Computed values

| compound | symmetry | functional | K0 [GPa] |
|---|---|---|---|
| YTe2S | #63 | r²SCAN+D4 | 48 |